Task: estimate the PBEsol ΔSCF on r2SCAN+rVV10 geometries result for a surface Ru atom (bonded to 2 H and 9 Ru, and to Sn of the adsorbate; 0.1 Å above the adsorbate-free surface's top heavy atom) beside reacted Sn(NMe2)4 (split into C6H18N3Sn (on Ru) and C2H7N (with H from the slab, with no bond to the surface)) on Ru(0001) slab with H adatoms in threefold fcc sites at full monolayer coverage (θ = 0.99 nm⁻²) (remark: its lab check passed, but had no case like this; other products may be lower).
Answer: core-level Ru 3d5/2 binding energy (from the Fermi level, calibrated to one measured line) 279.78 eV and core-level Ru 3d5/2 binding-energy shift (relative to the substrate's own line) -0.21 eV